Calculated properties

O vacancy near the SiO2/4H-SiC(11-20) interface, 2.0 Å into the amorphous SiO2 from interface 1, at a site bonded to 2 Si; HSE06 hybrid DFT (remark: one site in one model; one charge is only metastable; the carrier is trapped on other atoms nearby; this method missed its lab check; includes rebonding); vertical transition level for charge -1 to 0 above the VBM of 4H-SiC 0.60 eV; reorganisation energy released in charge state 0 after vertical charge transition from -1 2.73 eV; 1D configuration coordinate offset ΔQ, charge states 0/-1 7.6 amu^½ Å